{"formula": "Au4SnSb3(100)", "sg": "Pm-3m, #221", "case": "outermost layer Au2Sb2, subsurface Au2SnSb and, on the other side, outermost layer Au2SnSb, subsurface Au2Sb2", "xc": "DFT-r2SCAN", "γ_avg [J/m2]": 0.45, "azimuthally averaged mean surface stress (tensile > 0) [N/m]": 0.9}
{"formula": "Ag2CdZn3Ga2S8(001)", "sg": "P1, #1", "case": "outermost layer S, subsurface CdZn and, on the other side, outermost layer AgGaS2, subsurface S", "xc": "DFT-r2SCAN", "γ_avg [J/m2]": 0.44, "azimuthally averaged mean surface stress (tensile > 0) [N/m]": 0.3}
{"formula": "BaAs2(001)", "sg": "Pc, #7", "case": "outermost layer As, subsurface As and BaAs", "xc": "r2SCAN+rVV10", "γ_avg [J/m2]": 0.63, "azimuthally averaged mean surface stress (tensile > 0) [N/m]": 0.9}
{"formula": "TiCuSn", "sg": "P63mc", "case": "(10-12) surface, ending in Cu over Sn and 2 Ti and, on the other side, ending in Sn over Cu and 2 Ti", "xc": "DFT-r2SCAN", "γ_avg [J/m2]": 1.31, "azimuthally averaged mean surface stress (tensile > 0) [N/m]": 1.6}
{"formula": "BaNi9P5(10-10)", "sg": "P63/mmc, #194", "case": "outermost layer half a layer of P, subsurface 2 Ni", "xc": "DFT-r2SCAN", "γ_avg [J/m2]": 1.64, "azimuthally averaged mean surface stress (tensile > 0) [N/m]": 0.6}
{"formula": "MgCu2-type YNi2(311)", "case": "outermost layer Ni, subsurface Y and, on the other side, outermost layer Y, subsurface 3 Ni", "xc": "DFT-r2SCAN", "γ_avg [J/m2]": 1.65, "azimuthally averaged mean surface stress (tensile > 0) [N/m]": 2.4}
{"formula": "Ni2MnAl", "sg": "Fm-3m", "case": "(100) surface, ending in MnAl over 2 Ni and, on the other side, ending in 2 Ni over MnAl", "xc": "DFT-r2SCAN", "γ_avg [J/m2]": 2.36, "azimuthally averaged mean surface stress (tensile > 0) [N/m]": 2.9}
{"formula": "Nb5Si3(112)", "sg": "I4/mcm, #140", "case": "outermost layer Nb, subsurface 4 Si and, on the other side, outermost layer Si, subsurface 2 Nb", "xc": "DFT-r2SCAN", "γ_avg [J/m2]": 2.40, "azimuthally averaged mean surface stress (tensile > 0) [N/m]": 2.4}
{"formula": "WBe22(110)", "sg": "Fd-3m, #227", "case": "outermost layer half a layer of Be, subsurface 2 Be and 2 Be and, on the other side, outermost layer half a layer of Be, subsurface 5 Be", "xc": "DFT-r2SCAN", "γ_avg [J/m2]": 2.49, "azimuthally averaged mean surface stress (tensile > 0) [N/m]": 2.0}
{"formula": "Nd3Ni2Sn7(001)", "sg": "Cmmm, #65", "case": "outermost layer Nd2Sn3, subsurface NdNi2Sn4 and, on the other side, outermost layer NdNi2Sn4, subsurface Nd2Sn3", "xc": "DFT-r2SCAN", "γ_avg [J/m2]": 0.95, "azimuthally averaged mean surface stress (tensile > 0) [N/m]": 1.7}
{"formula": "YPdSi2", "sg": "Pnma", "case": "(100) surface, ending in Y over Si and, on the other side, ending in 2 Pd over Y", "xc": "DFT-r2SCAN", "γ_avg [J/m2]": 1.56, "azimuthally averaged mean surface stress (tensile > 0) [N/m]": 0.1}
{"formula": "Ni2GaO4(111)", "sg": "Fd-3m, #227", "case": "outermost layer Ni, subsurface Ga and, on the other side, outermost layer Ga, subsurface 4 O", "xc": "DFT-r2SCAN", "γ_avg [J/m2]": 1.96, "azimuthally averaged mean surface stress (tensile > 0) [N/m]": -1.3}
{"formula": "ZrAuZn4(0001)", "sg": "P6/mmm, #191", "case": "outermost layer Au, subsurface 2 Zn and, on the other side, outermost layer 2 Zn, subsurface Zr", "xc": "DFT-r2SCAN", "γ_avg [J/m2]": 1.14, "azimuthally averaged mean surface stress (tensile > 0) [N/m]": -1.2}
{"formula": "Ca3RuO6(10-11)", "sg": "R-3, #148", "case": "outermost layer O, subsurface Ca and, on the other side, outermost layer CaO2, subsurface Ru", "xc": "DFT-r2SCAN", "γ_avg [J/m2]": 0.97, "azimuthally averaged mean surface stress (tensile > 0) [N/m]": -0.5}
{"formula": "RuSi4P4(101)", "sg": "P1, #1", "case": "outermost layer half a layer of Si, subsurface P", "xc": "DFT-r2SCAN", "γ_avg [J/m2]": 1.48, "azimuthally averaged mean surface stress (tensile > 0) [N/m]": 1.6}
{"formula": "CdZnTe2", "sg": "Cm", "case": "(11-3) surface, ending in CdZnTe2 over CdZnTe2", "xc": "r2SCAN+rVV10", "γ_avg [J/m2]": 0.40, "azimuthally averaged mean surface stress (tensile > 0) [N/m]": 0.2}